Computed values

| compound | symmetry | functional | V/N [A^3/atom] |
|---|---|---|---|
| Cu2HgSe4Ti | P-42m | r2SCAN | 25 |